Calculated properties

| formula | space group | functional | result |
|---|---|---|---|
| ordered Ba$_{0.75}$Sr$_{0.25}$F$_{2}$ | I4/mmm | DFT-r2SCAN | square root of the per-axis mean-square displacement (MSD) of Ba at 0 K 0.037 Å; square root of the per-axis mean-square displacement (MSD) of Sr at 0 K 0.041 Å; square root of the per-axis mean-square displacement (MSD) of F at 0 K 0.066 Å |
| Ag2Sc2ZrS6 | P-31m | DFT-r2SCAN | square root of the per-axis mean-square displacement (MSD) of Ag at 0 K 0.058 Å; square root of the per-axis mean-square displacement (MSD) of Sc at 0 K 0.047 Å; square root of the per-axis mean-square displacement (MSD) of Zr at 0 K 0.041 Å; square root of the per-axis mean-square displacement (MSD) of S at 0 K 0.051 Å |
| Cr$_{8}$FeZn$_{3}$S$_{16}$ | R3m | DFT-r2SCAN | square root of the per-axis mean-square displacement (MSD) of Zn at 0 K 0.045 Å; square root of the per-axis mean-square displacement (MSD) of Fe at 0 K 0.045 Å; square root of the per-axis mean-square displacement (MSD) of Cr at 0 K 0.041 Å; square root of the per-axis mean-square displacement (MSD) of S at 0 K 0.047 Å |
| Ti$_{2}$Se | Pnnm | DFT-r2SCAN | square root of the per-axis mean-square displacement (MSD) of Ti at 0 K 0.042 Å; square root of the per-axis mean-square displacement (MSD) of Se at 0 K 0.036 Å |
| MgBa$_{2}$P$_{2}$ | Cmc2$_{1}$ | r²SCAN+rVV10 | square root of the per-axis mean-square displacement (MSD) of Ba at 0 K 0.040 Å; square root of the per-axis mean-square displacement (MSD) of Mg at 0 K 0.060 Å; square root of the per-axis mean-square displacement (MSD) of P at 0 K 0.054 Å |
| Sn$_{2}$Mn$_{3}$CuS$_{8}$ | R3m | DFT-r2SCAN | square root of the per-axis mean-square displacement (MSD) of Cu at 0 K 0.050 Å; square root of the per-axis mean-square displacement (MSD) of Mn at 0 K 0.050 Å; square root of the per-axis mean-square displacement (MSD) of Sn at 0 K 0.039 Å; square root of the per-axis mean-square displacement (MSD) of S at 0 K 0.053 Å |
| AuYSe$_{2}$ | Pmn2$_{1}$ | r²SCAN+rVV10 | square root of the per-axis mean-square displacement (MSD) of Y at 0 K 0.046 Å; square root of the per-axis mean-square displacement (MSD) of Au at 0 K 0.047 Å; square root of the per-axis mean-square displacement (MSD) of Se at 0 K 0.044 Å |
| IrGaS$_{3}$ | P2$_{1}$/m | r²SCAN+rVV10 | square root of the per-axis mean-square displacement (MSD) of Ga at 0 K 0.045 Å; square root of the per-axis mean-square displacement (MSD) of Ir at 0 K 0.028 Å; square root of the per-axis mean-square displacement (MSD) of S at 0 K 0.047 Å |